- Y₃TcRuSi₃ (Cmc2₁): r2SCAN net spin moment 0.00 Bohr magnetons per atom
- Br4Cl3F (Amm2): r²SCAN+rVV10 V/N 26.5 A^3/atom
- ZnB₂Se₄ (I4̄): r²SCAN+rVV10 net spin moment 0.00 Bohr magnetons per atom
- Cs₂PdAuI₅ (Pmm2): r²SCAN+rVV10 E_form -0.86 eV/atom
- NdGd(BO₃)₂ (P2₁/m): r2SCAN (remark: 4f moments left out; the magnetic order is undecided) net spin moment 0.00 Bohr magnetons per atom
- KLi₄Sb₄ (Immm): r²SCAN+rVV10, from the optical spectrum plasma frequency ωp of the free electrons 5.44 eV
- CaYPt₂P₂ (P6̄m2): r²SCAN+rVV10 E_form -1.38 eV/atom
- AgAsSe₂ (R3̄m): HSE06, of the electrons alone, at long wavelengths birefringence 1.356, real part of the refractive index 4.840
- ordered ZnSe₀.₅S₁.₅ (P2₁): r2SCAN V/N 18.4 A^3/atom
- Nb₃ReRu₂ (P3̄m1): PBEsol ω_log 8.4 meV, intrinsic London penetration depth 87 nm, ξ_clean 3 nm, superconducting gap variation over the Fermi surface 31 %, product λ⟨ω²⟩ of EPC constant and mean square phonon frequency 430 meV²
- RbAuO₂ (Cmcm): r²SCAN+rVV10 net spin moment 0.00 Bohr magnetons per atom
- ordered K₀.₅Li₀.₅Br (Fd3̄m): HSE06 calculated VBM–CBM gap 5.66 eV
- ScAu₄ (I4/m), element: Au: PBEsol, harmonic lowest zone-centre optic phonon wavenumber calculated with PBEsol (negative when imaginary) 78 cm-1, ω_max(Γ) (PBEsol, no NAC) 221 cm-1, lowest phonon frequency at cell-doubling q-points (PBEsol, negative if imaginary) 53 cm-1, largest imaginary phonon frequency from PBEsol (shown as negative, 0 if none) 0 cm-1, maximum phonon frequency (PBEsol) 233 cm-1, ⟨ωph⟩ from PBEsol 117 cm-1
- NbSeCl (P63mc): optB86b-vdW ρ 5.50 g/cm^3
- RbBr3 (R-3m): PBEsol, on the structure from r²SCAN+rVV10 electronic dielectric constant calculated with PBEsol 3.98
- NaCuAs (P6₃/mmc): PBE ρ 4.26 g/cm^3, decomposition energy (negative if stable) 67 meV/atom, cohesive energy 2.74 eV/atom, density of states at the Fermi level 0.71 per eV per atom
- AsTeCl (C2/m): r2SCAN principal EFG component Vzz at Cl -5.94 10²¹ V/m², Cl quadrupolar asymmetry parameter ηQ 0.41, ³⁵Cl nuclear quadrupole resonance frequency 6.03 MHz, ³⁵Cl NQCC 11.73 MHz
- chalcopyrite AgInS₂ (I4̄2d): a calculation of effective masses (r²SCAN on HSE06's structure, without spin-orbit coupling) hole effective mass in the lightest direction 0.58 mₑ, highest hole effective mass in any crystal direction 1.15 mₑ, energy separation between the highest and second-highest valence bands at the VBM k-point 0.18 eV, smallest vertical gap to the next band up among states near the conduction band edge 2.25 eV, smallest separation ΔE_min to the next band for near-edge hole states 0.11 eV, average effective mass of the heavier carrier (r2SCAN) 0.86 mₑ
- RbNa₃Mg₄F₁₂ (Cmcm): PBEsol V/N 12.0 A^3/atom
- Li₂CuNbSe₄ (P4̄2m): r2SCAN E_form -0.98 eV/atom
- Cu₃TaTe₂S₂ (Cmm2), gap: HSE06: the Bethe-Salpeter equation (on r²SCAN's bands, from HSE06's gap) first bright exciton energy (based on the HSE06 gap) 2.40 eV
- CuSe₂Br (P2₁/c): a calculation of effective masses (r²SCAN on HSE06+D3's structure, without spin-orbit coupling) avg. mh* 1.58 mₑ, electron density-of-states effective mass 3.53 mₑ, minimum directional electron effective mass 1.35 mₑ, largest principal value of the conduction-band effective mass tensor 5.19 mₑ, interband spacing to the next-higher band at the electron band edge 0.77 eV, density of states effective mass of holes mdh 2.74 mₑ
- Rb₂W₄O₁₃ (P6): r2SCAN V/N 14.8 A^3/atom
- jadeite-type NaAlGe₂O₆ (C2/c): HSE06 calculated VBM–CBM gap 5.37 eV